DFT results

According to rSCAN, MgZrZn (space group P4/nmm) has a cell volume per atom of 19.4 Å³ per atom.
At the HSE06 hybrid DFT level, MoNiAg2Al6 (space group Amm2) (uniaxial strain ∥ [100]: -3%) shows a cell volume per atom of 14.9 Å³ per atom.
At the BLYP level, Heusler MnCo2Ge shows a cell volume per atom of 12.3 Å³ per atom.
According to MACE-MPA-0+D3(BJ) (machine-learned potential), CuSnO2 (space group C2/m) (biaxial ε_∥ = -1.5%, (010) plane) has a cell volume per atom of 17.1 Å³ per atom.